DFT results

compound & space group & case & method & remark & result \\
\hline
P21/c HfO$_{2}$ with 6.25% of the cations replaced by Ce & - & lattice-matched to the polar phase's (111) plane under +1% biaxial strain, own minimum-energy orientation, cation disorder from a single Hf$_{30}$Ce$_{2}$O$_{64}$ SQS & r2SCAN+rVV10 & the monoclinic phase is strongly distorted & mean Born effective charge of Ce 5.38 e; mean Born effective charge of Hf 5.26 e; mean Born effective charge of O -2.63 e \\
MoO(OH) adsorbed on Mo(110) & - & - & optB88-vdW//rev-vdW-DF2 & the same calculation in rev-vdW-DF2 missed its lab check & formation energy (against Mo(s), H2O(g) and H2(g)) -2.04 eV \\
low-density non-crystalline InGaZnO$_{4}$ (mass density 5.24 g/cm³) & - & O atom (bonded to 1 In, 2 Ga and 1 Zn; to 1 In, 1 Ga and 1 Zn without the defect; 3.38 Å from the defect) at an O vacancy (charge 0; the missing O was bonded to 1 In, 2 Ga and 1 Zn; nearest metals Zn at 1.7 Å, Ga at 1.8 Å, Ga at 1.9 Å, In at 2.5 Å and Zn at 3.7 Å) & r2SCAN & not checked against measurements; a learned potential made the glass; with the core hole its sign may differ & initial-state O 1s binding-energy shift (relative to its element's mean in the defect-free film) -0.20 eV; initial-state O 1s binding-energy shift (relative to the same atom without the defect) 0.48 eV \\
midpoint structure between the AbbA BccB and AbbA CaaC registries of R-stacked bilayer InSe & - & biaxial strain ε = +2%, site order: bottom to top, uppercase = anion & rev-vdW-DF2 & not checked against measurements; sensitive to the choice of valence shells & energy relative to AbbA BccB stacking 22.72 meV per unit cell; interlayer spacing between the facing atomic planes 3.122 Å \\
reaction WO(NH$_{2}$)$_{2}$(g) + e⁻ → WO(NH$_{2}$)(g) + NH$_{2}$⁺(g) + 2e⁻ & - & - & PBE0-D3(BJ)//ωB97X-D3(BJ) & not checked against measurements & thermochemical threshold energy at 0 K 15.52 eV \\
magnesium- and titanium-codoped wurtzite GaN, with 12.5% and 12.5% of cation sites occupied, respectively & - & zero pressure, one Ga$_{36}$Mg$_{6}$Ti$_{6}$N$_{48}$ SQS & PBEsol & the same calculation in r2SCAN+rVV10 missed its lab check & optical permittivity perpendicular to c 6.21; optical permittivity along c 6.54 \\
single Ta_Si defect 1.4 Å beneath the Si-terminated NiSi$_{2}$(111) surface & - & - & rev-vdW-DF2 & this method missed its lab check on pure metals & substitution energy (Ta taken from solid Ta, Si returned to solid Si) 1.02 eV; segregation energy (from the like site 4.6 Å deep, negative if this site is favored) 0.25 eV \\
sapphire (Al$_{2}$O$_{3}$) & - & F on the O site adjacent to H in an interstitial position, charge -1, spin 1/2, about C1 symmetry, nucleus: Al with 5 O at 1.85 to 2.13 Å, with the most spin & DD-PBE0 on HSE06 geometries & this charge is never the stable one; the isotropic part lacks core polarization & isotropic ²⁷Al hyperfine coupling a 962 MHz; axial ²⁷Al hyperfine coupling b (A∥ = a + 2b) 31.7 MHz \\
rutile SnO$_{2}$ & P4$_{2}$/mnm, no. 136 & K on the Sn site, chemical potentials referenced to the elemental phases & r2SCAN with HSE06 band edges + a polaron self-interaction correction & not checked against measurements & formation energy with Fermi level in mid gap 9.51 eV; most stable charge with Fermi level in mid gap -2 e \\
a 5-atom Mo cluster on bare C54-TiSi2(001) & - & - & r2SCAN+rVV10 & the thin slab distorts; the surface is metastable, as it has a lower form; this method missed its lab check; reactions weren't searched for, so a lower one may exist & energy of a form that breaks surface bonds, relative to the lowest intact form -1.39 eV \\
P42/nmc-phase ZrO$_{2}$ whose cation sites are 9.38% Co and whose O sites are 4.69% vacant, the vacancies compensating the dopant & - & zero pressure, one Zr$_{29}$Co$_{3}$O$_{61}$ SQS & HSE06 on r2SCAN+rVV10 geometries & the same calculation in r2SCAN+rVV10 missed its lab check & energy relative to the polar Pca21 phase -33.3 meV per formula unit \\
ScF3(100) at its fivefold site & - & reaction Sc* + 3 F* + C2H6(g) → Sc vacancy + ScF2(C2H5)(g) + HF(g) at a top Sc atom (originally bonded to 5 F), 1.62 nm² cell & RPBE//r2SCAN+rVV10 & r2SCAN+rVV10 missed its lab check on which materials etch; the vacancy's form may be peculiar to r2SCAN+rVV10 & overall reaction energy per atom removed 7.22 eV \\
free-standing Hf$_{0.5}$Zr$_{0.5}$O$_{2}$ slab (parent phase: monoclinic P21/c, orientation: ($\bar{1}$01), cation layers: 8) & - & Hf and Zr ordered on alternate planes, bare slab with its in-plane cell relaxed, areas taken before relaxation & one-shot HSE06 on r2SCAN+rVV10 orbitals and geometries & not checked against measurements; the k-mesh can miss a band edge & electron affinity (from the bulk band edge, mean of both faces) 2.13 eV \\
GeSi$_{3}$ & P$\bar{4}$m2, no. 115 & Ti in an interstitial position, ordered phase of the alloy & HSE06 & a lower state may be missing; a further charge may be stable; this method missed its lab check & lowest stable charge 0.00 e \\
gas-phase reaction SnH3Cl → SnH2 + HCl & - & - & r2SCAN-D4//PBE0-D3(BJ) & not checked against measurements & reaction enthalpy at 298 K 172.6 kJ/mol \\
isolated neutral Cs–La diatomic system & - & lowest state identified, negative values mean the lanthanum end is negative & scalar-relativistic r2SCAN & - & dipole moment (0.35 Å apart) -1.04 D; dipole moment (0.4 Å apart) -0.57 D; dipole moment (0.45 Å apart) -0.81 D; dipole moment (0.5 Å apart) 0.82 D; dipole moment (0.6 Å apart) 0.24 D; dipole moment (0.7 Å apart) -0.36 D \\